Simulation summary

Cs4BaBr6 in R-3c, +3.6% uniaxial strain along [11-20], other dimensions held; PET-MAD-S 1.6 (machine-learned potential); strain energy per atom: 2.406 meV/atom; uniaxial stress (tension positive): 0.472 GPa
W2MoO9 in No. 65, +2% biaxial strain parallel to (010); PET-OMat-S (machine-learned potential); strain energy per atom: 16.62 meV/atom; ⟨σ_∥⟩ (tension positive): 8.228 GPa
anatase TiO2 in I41/amd, +1% biaxial strain in the (001) plane; PBEsol+D3(BJ); strain energy per atom: 2.082 meV/atom; ⟨σ_∥⟩ (tension positive): 3.048 GPa
ψ-Au3In2, +1% biaxial strain parallel to (0001); MACE-MPA-0 (machine-learned potential); strain energy per atom: 1.382 meV/atom; ⟨σ_∥⟩ (tension positive): 1.006 GPa
LiZr2NiIn in No. 65, +1% biaxial strain parallel to (001); MACE-MPA-0 (machine-learned potential); strain energy per atom: 0.765 meV/atom; ⟨σ_∥⟩ (tension positive): 0.682 GPa
InGaN2 in No. 115, +4.5% strain applied along the [001] axis; DFT-LDA; strain energy per atom: 10.74 meV/atom; uniaxial stress (tension positive): 6.531 GPa
Ni4SiGe3 in No. 6, -2.4% biaxial strain in (100), no Poisson relaxation; MACE-MPA-0 (machine-learned potential); strain energy per atom: 14.69 meV/atom; ⟨σ_∥⟩ (tension positive): -7.875 GPa
Ga4TeSe3 in No. 156, +2.4% strain along [11-20], no Poisson relaxation; vdW-DF-cx; strain energy per atom: 3.971 meV/atom; uniaxial stress (tension positive): 1.746 GPa
SiGe3 in No. 156, +1.5% biaxial strain in (0001), no Poisson relaxation; MACE-MPA-0 (machine-learned potential); strain energy per atom: 5.725 meV/atom; ⟨σ_∥⟩ (tension positive): 2.600 GPa
Sb3As in No. 166, +3% biaxial strain parallel to (0001); PET-OMAD-S (machine-learned potential); strain energy per atom: 12.74 meV/atom; ⟨σ_∥⟩ (tension positive): 2.330 GPa
CdZnTeSe in No. 160, applied [1-100]–[0001] shear of +1.2%; Stillinger-Weber (force field); strain energy per atom: 0.321 meV/atom; shear stress τ: 0.302 GPa
Ge6SSe2Te3 in No. 5, +0.5% biaxial strain parallel to (001); MACE-MPA-0 (machine-learned potential); strain energy per atom: 0.168 meV/atom; ⟨σ_∥⟩ (tension positive): 0.212 GPa